DFT results

According to HSE06 hybrid DFT, Rb3KNa2Li2Te4 (Fmm2) has a K2NaLiTe2–Rb2NaLiTe2 mixing energy (P-4m2 endmembers as reference) of 1.835 meV per atom.